Computed values

Compound	Symmetry	Functional	Remark	Result
triclinic CrVF7	P-1	r2SCAN+U+rVV10	-	maximum atomic magnetic moment μ_max 2.40 μB; magnetisation μ_0M 0.00 T; energy of the lowest non-ferromagnetic order relative to the ferromagnetic state -7 meV per magnetic atom
MnRuO3(SO4)	P-1	r2SCAN+U+rVV10	the magnetic order is undecided	maximum atomic magnetic moment μ_max 3.30 μB; magnetisation μ_0M 0.33 T; abs((N_↑ − N_↓)/(N_↑ + N_↓)) at E_F 88 %; energy of the lowest non-ferromagnetic order relative to the ferromagnetic state -12 meV per magnetic atom
cubic LiMn2Ge	Fm-3m	r2SCAN	-	maximum atomic magnetic moment μ_max 3.69 μB; magnetisation μ_0M 0.00 T; abs((N_↑ − N_↓)/(N_↑ + N_↓)) at E_F 0.00 %; energy of the lowest non-ferromagnetic order relative to the ferromagnetic state -113 meV per magnetic atom
tetragonal Ti2Se	P4/nmm	r2SCAN	the magnetic order is undecided	maximum atomic magnetic moment μ_max 0.74 μB; magnetisation μ_0M 0.21 T; abs((N_↑ − N_↓)/(N_↑ + N_↓)) at E_F 14 %; energy of the lowest non-ferromagnetic order relative to the ferromagnetic state 0.0 meV per magnetic atom
monoclinic Ti2SeS2	C2/m	r2SCAN+rVV10	-	maximum atomic magnetic moment μ_max 0.39 μB; magnetisation μ_0M 0.01 T; abs((N_↑ − N_↓)/(N_↑ + N_↓)) at E_F 18 %; energy of the lowest non-ferromagnetic order relative to the ferromagnetic state -7 meV per magnetic atom
trigonal Co2In2Si3	P-3m1	r2SCAN	-	maximum atomic magnetic moment μ_max 0.86 μB; magnetisation μ_0M 0.00 T; abs((N_↑ − N_↓)/(N_↑ + N_↓)) at E_F 0.00 %; energy of the lowest non-ferromagnetic order relative to the ferromagnetic state -4 meV per magnetic atom
monoclinic Mg15Mo4O21	C2/m	r2SCAN+U	-	maximum atomic magnetic moment μ_max 1.67 μB; magnetisation μ_0M 0.00 T
tetragonal Ac2FeAlO6	P4/mbm	r2SCAN+U	-	maximum atomic magnetic moment μ_max 3.91 μB; magnetisation μ_0M 0.00 T; energy of the lowest non-ferromagnetic order relative to the ferromagnetic state -196 meV per magnetic atom
monoclinic Y2RuO5	P2_1/c	r2SCAN	the magnetic order is undecided	maximum atomic magnetic moment μ_max 1.10 μB; magnetisation μ_0M 0.25 T; abs((N_↑ − N_↓)/(N_↑ + N_↓)) at E_F 100 %; energy of the lowest non-ferromagnetic order relative to the ferromagnetic state 0.0 meV per magnetic atom
orthorhombic CoNi2Sn2	Pnma	r2SCAN	-	maximum atomic magnetic moment μ_max 1.22 μB; magnetisation μ_0M 0.00 T; abs((N_↑ − N_↓)/(N_↑ + N_↓)) at E_F 0.00 %; energy of the lowest non-ferromagnetic order relative to the ferromagnetic state -14 meV per magnetic atom
orthorhombic CmPS3	Pna2_1	r2SCAN+rVV10	the magnetic order is undecided	maximum atomic magnetic moment μ_max 6.70 μB; magnetisation μ_0M 0.00 T; energy of the lowest non-ferromagnetic order relative to the ferromagnetic state -1 meV per magnetic atom
monoclinic ZnNi2ZrO5	C2	r2SCAN+U	the magnetic order is undecided	maximum atomic magnetic moment μ_max 1.68 μB; magnetisation μ_0M 0.00 T; energy of the lowest non-ferromagnetic order relative to the ferromagnetic state -30.9 meV per magnetic atom